Calculated properties

With r²SCAN, we obtain for Pt8RhFe2 (space group #12) an enthalpy of formation of -0.19 eV/atom. Calculations on AlCo2Nd2 (space group #71) with r²SCAN yield a spectral reflectance R(λ) at 450 nm of 54 %, a spectral reflectance R(λ) at 550 nm of 55 %, a spectral reflectance R(λ) at 633 nm of 58 % and a spectral reflectance R(λ) at 650 nm of 59 %. With r²SCAN, we obtain for AlMoB MAB phase (space group #63) an unscreened free-electron (Drude) plasma energy of 3.13 eV, a minimum Drude plasma frequency over polarization directions of 1.78 eV, a lowest plasmon frequency of 23.04 eV, a total solar absorptance of an opaque surface of 53 %, a daylight transmittance of a 10 nm film of 24 % and a bandwidth of hyperbolic dispersion of 0.04 eV. Calculations on Ca2Pt2Zn3Ga (space group Cm) with r²SCAN yield a bulk elastic modulus of 54 GPa. With r²SCAN, we obtain for ZnAg3La (space group #107) a mean Bader basin volume V_Bader of La of 24.0 Å^3, a mean Bader basin volume V_Bader of Ag of 22.2 Å^3 and a mean Bader basin volume V_Bader of Zn of 17.1 Å^3. Calculations on Ga2Zn2O5 (space group #160) with r²SCAN yield an energy offset between the first and second valence bands of 0.00 eV. With r²SCAN, we obtain for Ga4Cu3PtY2 (space group #115) a per-atom electron population of the occupied Ga(4s) states of 1.2, an occupied Ga 4s band center relative to the Fermi level of -6.85 eV, a per-atom electron population of the occupied Ga(4p) states of 2.5 and an occupied Ga 4p band center relative to the Fermi level of -3.05 eV. Calculations on C2H7NO3S (space group P21/c) with r²SCAN yield a r2SCAN-calculated gap in the absence of spin-orbit effects of 6.64 eV. Calculations on Cu3KTe2 (space group #12) with HSE06 yield a calculated bandgap energy of 1.36 eV. With r²SCAN, we obtain for LaYMn2Si2C (space group Cm) an elastic stiffness C46 of 3.8 GPa. Calculations on scandium chromite (space group #198) with r2SCAN+U yield an enthalpy of formation of -3.08 eV/atom. Calculations on PdTeI (space group #131) with r2SCAN+rVV10 yield an enthalpy of formation of -0.35 eV/atom.